Simulation summary

Compound	Functional	Rh-Cl bond length in the transition state (breaking bond) [Å]	Forming Cl-B bond distance at the TS [Å]	TS imaginary mode frequency with a frozen slab (absolute value) [cm⁻¹]	Total net Bader charge of the adsorbed species in the TS geometry [e]	ZPE(TS) − ZPE(reactant state) [eV]
surface reaction between RhCl3* and BH2* giving RhCl2* and BH2Cl* on rhodium (111)	rev-vdW-DF2	2.78	2.42	131	-0.67	0.00